[r2SCAN] Ruddlesden-Popper Sr2TiO4 (I4/mmm), H substituting for O (next to 1 Ti), 1 in 20 (remark: doubtful): net spin moment of the cell = 0.111 μB, largest spin moment on one atom = 0.019 μB
[r²SCAN+D3(BJ)] tetragonal germanium dioxide (GeO2) (I4/m, #87), vanadium-on-germanium substitution, 12.5% V: net spin moment of the cell = 1 μB, largest spin moment on one atom = 0.841 μB
[r²SCAN+D3(BJ)] kesterite-type Cu2ZnGeTe4, Nb_Cu center (site 2 of 2), 1 in 8 (remark: doubtful: the moment doesn't fit the electron count, so bands are partly filled on this k-mesh): net spin moment of the cell = 0.963 μB, largest spin moment on one atom = 0.932 μB
[LAK] SnSSe (P63mc), Cl substituting for Se, 25% Cl: net spin moment of the cell = 0.906 μB, largest spin moment on one atom = 0.317 μB